Computed values

Formula	Space group	Functional	Remark	Formation energy [eV per atom]	experiment
epsilon-FeSi	No. 198	DFT-r2SCAN	-	-0.28	formation enthalpy -19.2 kcal/mol (298 K, listed as formation energy)
Pb2SrCaO6	No. 123	DFT-PBEsol	-	-1.61	-
K2ZrWSe6	P4/mmm	DFT-r2SCAN	doubtful: it includes the strain energy of another functional's geometry	-0.86	-
Al2Ga3InN6	No. 6	SevenNet-l3i5 (machine-learned potential)	-	-0.67	-
Sn4C3Ge	No. 115	rSCAN	doubtful: it includes the strain energy of another functional's geometry	0.72	-
Zn2Hg2SeTe3	No. 6	DFT-PBE	-	-0.34	-
VMo3Ge4Si4	Imm2	DFT-r2SCAN	-	-0.23	-
ZrAl2PbO6	No. 44	LAK	doubtful: it includes the strain energy of another functional's geometry	-2.88	-